Computed values

crystal; symmetry; case; theory; remark; result
carbon; Fd-3m; under a constant hydrostatic pressure of 4 GPa, in shear on (111) along [11-2], other stresses relaxed, stress and strain counted from the hydrostatic state; RPBE; -; "Cauchy shear stress τ under 21% shear deformation 78.0 GPa; Cauchy shear stress τ under 24.5% shear deformation 84.2 GPa; Cauchy shear stress τ under 28% shear deformation 88.5 GPa; Cauchy shear stress τ under 31.5% shear deformation 90.7 GPa; Cauchy shear stress τ under 33.2% shear deformation 89.5 GPa"
cobalt disilicide; Fm-3m; fluorite-type structure, under a constant hydrostatic pressure of 8 GPa, in shear on (001) along [110], other stresses relaxed, stress and strain counted from the hydrostatic state; r²SCAN; past the first instability in r2SCAN; "Cauchy shear stress τ under 28% shear deformation 26.4 GPa; Cauchy shear stress τ under 31.5% shear deformation 29.7 GPa; Cauchy shear stress τ under 35% shear deformation 32.0 GPa; Cauchy shear stress τ under 38.5% shear deformation 32.4 GPa; Cauchy shear stress τ under 42% shear deformation 31.4 GPa"
ruthenium aluminide; Pm-3m; in shear on (112) along [11-1], other stresses relaxed; r²SCAN; "run without spin, though a magnetic state lies lower at the highest stress; past the first instability in r2SCAN"; "Cauchy shear stress τ under 21% shear deformation 20.2 GPa; Cauchy shear stress τ under 24.5% shear deformation 21.2 GPa; Cauchy shear stress τ under 26.5% shear deformation 21.4 GPa; Cauchy shear stress τ under 28% shear deformation 21.3 GPa; Cauchy shear stress τ under 31.5% shear deformation 20.4 GPa"
NiAl; Pm-3m; under a constant hydrostatic pressure of 8 GPa, in shear on (110) along [001], other stresses relaxed, stress and strain counted from the hydrostatic state; GGA-PBEsol; -; "Cauchy shear stress τ under 1.4% shear deformation 1.99 GPa; Cauchy shear stress τ under 3.5% shear deformation 4.96 GPa; Cauchy shear stress τ under 7% shear deformation 9.65 GPa; Cauchy shear stress τ under 10.5% shear deformation 13.6 GPa; Cauchy shear stress τ under 14% shear deformation 16.7 GPa; Cauchy shear stress τ under 17.5% shear deformation 18.7 GPa"
molybdenum disilicide; I4/mmm; C11b structure, in shear on (010) along [100], other stresses relaxed; RPBE; -; "Cauchy shear stress τ under 1.4% shear deformation 2.57 GPa; Cauchy shear stress τ under 3.5% shear deformation 6.39 GPa; Cauchy shear stress τ under 7% shear deformation 12.5 GPa; Cauchy shear stress τ under 10.5% shear deformation 18.2 GPa; Cauchy shear stress τ under 14% shear deformation 23.0 GPa"
zirconium mononitride; Fm-3m; in shear on (111) along [11-2], other stresses relaxed; GGA-PBEsol; past the first instability in r2SCAN; "Cauchy shear stress τ under 28% shear deformation 39.6 GPa; Cauchy shear stress τ under 31.5% shear deformation 41.4 GPa; Cauchy shear stress τ under 35% shear deformation 42.9 GPa; Cauchy shear stress τ under 38.5% shear deformation 43.6 GPa; Cauchy shear stress τ under 42% shear deformation 44.0 GPa; Cauchy shear stress τ under 45.5% shear deformation 44.2 GPa"
Si; Fd-3m; ordered alloy with Al on 1 of 16 Si sites, neutral Si15Al cell of symmetry F-43m, in shear on (111) along [11-2], other stresses relaxed; r²SCAN; -; Cauchy shear stress τ under 42% shear deformation 7.99 GPa
cadmium telluride; F-43m; in shear on (111) along [11-2], other stresses relaxed; r²SCAN; -; "Cauchy shear stress τ under 21% shear deformation 1.42 GPa; Cauchy shear stress τ under 24.5% shear deformation 1.53 GPa; Cauchy shear stress τ under 28% shear deformation 1.62 GPa; Cauchy shear stress τ under 31.5% shear deformation 1.70 GPa; Cauchy shear stress τ under 35% shear deformation 1.78 GPa; Cauchy shear stress τ under 38.5% shear deformation 1.87 GPa"
germanium; Fd-3m; ordered alloy with Si on 1 of 2 Ge sites, neutral GeSi cell of symmetry F-43m, in shear on (111) along [11-2], other stresses relaxed; RPBE; -; Cauchy shear stress τ under 35% shear deformation 6.18 GPa
iridium; Fm-3m; under a constant hydrostatic pressure of 4 GPa, in shear on (111) along [11-2], other stresses relaxed, stress and strain counted from the hydrostatic state; GGA-PBEsol; past the first instability in r2SCAN; "Cauchy shear stress τ under 12.2% shear deformation 20.4 GPa; Cauchy shear stress τ under 14% shear deformation 21.3 GPa; Cauchy shear stress τ under 15.4% shear deformation 21.4 GPa; Cauchy shear stress τ under 17.5% shear deformation 21.0 GPa; Cauchy shear stress τ under 21% shear deformation 16.9 GPa"
AlN; P63mc; ordered alloy with Ge on 1 of 8 Al sites, wurtzite structure, neutral Al7GeN8 cell of symmetry P3m1, in shear on (10-10) along [-12-10], other stresses relaxed; RPBE; -; "Cauchy shear stress τ under 21% shear deformation 15.3 GPa; Cauchy shear stress τ under 24.5% shear deformation 16.1 GPa; Cauchy shear stress τ under 28% shear deformation 15.9 GPa"
silicon carbide; P63mc; 4H polytype, in shear on (0001) along [2-1-10], other stresses relaxed; GGA-PBEsol; -; "Cauchy shear stress τ under 1.4% shear deformation 2.20 GPa; Cauchy shear stress τ under 3.5% shear deformation 5.46 GPa; Cauchy shear stress τ under 7% shear deformation 10.7 GPa; Cauchy shear stress τ under 10.5% shear deformation 15.6 GPa; Cauchy shear stress τ under 14% shear deformation 20.0 GPa; Cauchy shear stress τ under 17.5% shear deformation 23.7 GPa"
Pt; Fm-3m; in shear on (111) along [11-2], other stresses relaxed; RPBE; "so low a stress is rough, and there may be a later peak; sensitive to the electronic smearing"; "Cauchy shear stress τ under 1.4% shear deformation 0.55 GPa; Cauchy shear stress τ under 3.5% shear deformation 1.08 GPa; Cauchy shear stress τ under 4.4% shear deformation 1.19 GPa; Cauchy shear stress τ under 5.2% shear deformation 1.22 GPa; Cauchy shear stress τ under 6.1% shear deformation 1.19 GPa; Cauchy shear stress τ under 7% shear deformation 1.13 GPa"
tantalum metal; Im-3m; under a constant hydrostatic pressure of 8 GPa, in shear on (112) along [-1-11], other stresses relaxed, stress and strain counted from the hydrostatic state; RPBE; past the first instability in r2SCAN; "Cauchy shear stress τ under 17.5% shear deformation 6.79 GPa; Cauchy shear stress τ under 19.4% shear deformation 6.86 GPa; Cauchy shear stress τ under 21% shear deformation 6.82 GPa; Cauchy shear stress τ under 22.8% shear deformation 6.60 GPa; Cauchy shear stress τ under 24.5% shear deformation 6.10 GPa"
gallium(III) arsenide; F-43m; ordered alloy with C on 1 of 8 Ga sites, neutral Ga7CAs8 cell of symmetry F-43m, in shear on (111) along [11-2], other stresses relaxed; r²SCAN; -; "Cauchy shear stress τ under 21% shear deformation 4.88 GPa; Cauchy shear stress τ under 24.5% shear deformation 5.17 GPa; Cauchy shear stress τ under 28% shear deformation 5.29 GPa; Cauchy shear stress τ under 31.5% shear deformation 5.26 GPa; Cauchy shear stress τ under 35% shear deformation 4.94 GPa"
tungsten disilicide; I4/mmm; C11b structure, in shear on (001) along [100], other stresses relaxed; r²SCAN; -; "Cauchy shear stress τ under 1.4% shear deformation 3.09 GPa; Cauchy shear stress τ under 3.5% shear deformation 7.73 GPa; Cauchy shear stress τ under 7% shear deformation 15.2 GPa; Cauchy shear stress τ under 10.5% shear deformation 22.0 GPa; Cauchy shear stress τ under 14% shear deformation 28.3 GPa; Cauchy shear stress τ under 17.5% shear deformation 33.8 GPa"
AlAs; F-43m; in shear on (111) along [11-2], other stresses relaxed; GGA-PBEsol; -; "Cauchy shear stress τ under 1.4% shear deformation 0.44 GPa; Cauchy shear stress τ under 3.5% shear deformation 1.05 GPa; Cauchy shear stress τ under 7% shear deformation 1.95 GPa; Cauchy shear stress τ under 10.5% shear deformation 2.71 GPa; Cauchy shear stress τ under 14% shear deformation 3.33 GPa; Cauchy shear stress τ under 17.5% shear deformation 3.83 GPa"
tungsten; Im-3m; under a constant hydrostatic tension of 2 GPa, in shear on (112) along [-1-11], other stresses relaxed, stress and strain counted from the hydrostatic state; r²SCAN; -; "Cauchy shear stress τ under 1.4% shear deformation 2.38 GPa; Cauchy shear stress τ under 3.5% shear deformation 5.74 GPa; Cauchy shear stress τ under 7% shear deformation 10.8 GPa; Cauchy shear stress τ under 10.5% shear deformation 14.9 GPa; Cauchy shear stress τ under 14% shear deformation 17.7 GPa; Cauchy shear stress τ under 17.5% shear deformation 18.6 GPa"
zinc(II) oxide; P63mc; wurtzite structure, in shear on (11-22) along [11-2-3], other stresses relaxed; RPBE; -; "Cauchy shear stress τ under 19.2% shear deformation 6.26 GPa; Cauchy shear stress τ under 21% shear deformation 5.73 GPa"
hafnium mononitride; Fm-3m; in shear on (001) along [110], other stresses relaxed; RPBE; -; "Cauchy shear stress τ under 21% shear deformation 24.3 GPa; Cauchy shear stress τ under 24.5% shear deformation 26.3 GPa; Cauchy shear stress τ under 28% shear deformation 26.7 GPa; Cauchy shear stress τ under 29.8% shear deformation 26.2 GPa; Cauchy shear stress τ under 31.5% shear deformation 24.4 GPa"
Si3N4; P63/m; β-Si3N4-type structure, in shear on (01-10) along [2-1-10], other stresses relaxed; RPBE; -; "Cauchy shear stress τ under 1.4% shear deformation 1.55 GPa; Cauchy shear stress τ under 3.5% shear deformation 3.90 GPa; Cauchy shear stress τ under 7% shear deformation 7.82 GPa; Cauchy shear stress τ under 10.5% shear deformation 11.7 GPa; Cauchy shear stress τ under 14% shear deformation 15.2 GPa; Cauchy shear stress τ under 17.5% shear deformation 18.2 GPa"
rhodium metal; Fm-3m; in shear on (111) along [11-2], other stresses relaxed; RPBE; -; "Cauchy shear stress τ under 15.2% shear deformation 11.2 GPa; Cauchy shear stress τ under 17.5% shear deformation 11.0 GPa; Cauchy shear stress τ under 21% shear deformation 9.27 GPa"
zirconium diboride; P6/mmm; AlB2-type structure, in shear on (0001) along [2-1-10], other stresses relaxed; r²SCAN; past the first instability in r2SCAN; "Cauchy shear stress τ under 24.5% shear deformation 41.9 GPa; Cauchy shear stress τ under 28% shear deformation 42.6 GPa; Cauchy shear stress τ under 31.5% shear deformation 41.9 GPa; Cauchy shear stress τ under 35% shear deformation 40.1 GPa"
zirconium dioxide; P42/nmc; tetragonal structure, in shear on (011) along [100], other stresses relaxed; GGA-PBEsol; -; "Cauchy shear stress τ under 1.4% shear deformation 0.97 GPa; Cauchy shear stress τ under 2.4% shear deformation 1.52 GPa; Cauchy shear stress τ under 3% shear deformation 1.72 GPa; Cauchy shear stress τ under 3.5% shear deformation 1.85 GPa; Cauchy shear stress τ under 3.9% shear deformation 1.85 GPa; Cauchy shear stress τ under 4.4% shear deformation 1.70 GPa"
gallium(III) nitride; P63mc; wurtzite structure, under a constant hydrostatic pressure of 8 GPa, in shear on (0001) along [1-100], other stresses relaxed, stress and strain counted from the hydrostatic state; RPBE; -; "Cauchy shear stress τ under 21% shear deformation 15.2 GPa; Cauchy shear stress τ under 24.5% shear deformation 16.7 GPa; Cauchy shear stress τ under 28% shear deformation 17.8 GPa; Cauchy shear stress τ under 31.5% shear deformation 18.4 GPa; Cauchy shear stress τ under 35% shear deformation 18.4 GPa"
Al; Fm-3m; under a constant hydrostatic tension of 2 GPa, in shear on (111) along [11-2], other stresses relaxed, stress and strain counted from the hydrostatic state; GGA-PBEsol; past the first instability in r2SCAN; "Cauchy shear stress τ under 17.5% shear deformation 2.93 GPa; Cauchy shear stress τ under 19.6% shear deformation 2.99 GPa; Cauchy shear stress τ under 21% shear deformation 2.95 GPa; Cauchy shear stress τ under 22.8% shear deformation 2.86 GPa; Cauchy shear stress τ under 24.5% shear deformation 2.70 GPa"
indium(III) phosphide; F-43m; under a constant hydrostatic tension of 2 GPa, in shear on (111) along [11-2], other stresses relaxed, stress and strain counted from the hydrostatic state; GGA-PBEsol; -; "Cauchy shear stress τ under 1.4% shear deformation 0.35 GPa; Cauchy shear stress τ under 3.5% shear deformation 0.85 GPa; Cauchy shear stress τ under 7% shear deformation 1.60 GPa; Cauchy shear stress τ under 10.5% shear deformation 2.25 GPa; Cauchy shear stress τ under 14% shear deformation 2.80 GPa; Cauchy shear stress τ under 17.5% shear deformation 3.26 GPa"
Ti; P63/mmc; in shear on (10-10) along [-12-10], other stresses relaxed; r²SCAN; "in r2SCAN the structure is unstable, or nearly so, even before it's strained; sensitive to the electronic smearing"; "Cauchy shear stress τ under 1.4% shear deformation 0.71 GPa; Cauchy shear stress τ under 3.5% shear deformation 1.76 GPa; Cauchy shear stress τ under 7% shear deformation 3.29 GPa; Cauchy shear stress τ under 8.8% shear deformation 3.89 GPa; Cauchy shear stress τ under 10.5% shear deformation 4.09 GPa; Cauchy shear stress τ under 11.4% shear deformation 4.00 GPa"
magnesia; Fm-3m; in shear on (111) along [1-10], other stresses relaxed; RPBE; -; "Cauchy shear stress τ under 1.4% shear deformation 1.30 GPa; Cauchy shear stress τ under 3.5% shear deformation 3.22 GPa; Cauchy shear stress τ under 7% shear deformation 6.24 GPa; Cauchy shear stress τ under 10.5% shear deformation 8.87 GPa; Cauchy shear stress τ under 14% shear deformation 11.0 GPa"
titanium disilicide; Fddd; C54 structure, axes b < a < c, in shear on (001) along [010], other stresses relaxed; r²SCAN; -; "Cauchy shear stress τ under 1.4% shear deformation 1.69 GPa; Cauchy shear stress τ under 3.5% shear deformation 4.14 GPa; Cauchy shear stress τ under 7% shear deformation 7.98 GPa; Cauchy shear stress τ under 10.5% shear deformation 11.8 GPa; Cauchy shear stress τ under 14% shear deformation 15.3 GPa; Cauchy shear stress τ under 17.5% shear deformation 18.5 GPa"
niobium mononitride; Fm-3m; in shear on (001) along [110], other stresses relaxed; GGA-PBEsol; in r2SCAN the structure is unstable, or nearly so, even before it's strained; "Cauchy shear stress τ under 38.5% shear deformation 28.4 GPa; Cauchy shear stress τ under 42% shear deformation 30.0 GPa; Cauchy shear stress τ under 45.5% shear deformation 29.7 GPa"
gold; Fm-3m; in shear on (001) along [110], other stresses relaxed; RPBE; past the first instability in r2SCAN; "Cauchy shear stress τ under 10.5% shear deformation 1.46 GPa; Cauchy shear stress τ under 12.2% shear deformation 1.53 GPa; Cauchy shear stress τ under 14% shear deformation 1.55 GPa; Cauchy shear stress τ under 17.5% shear deformation 1.50 GPa; Cauchy shear stress τ under 21% shear deformation 1.39 GPa"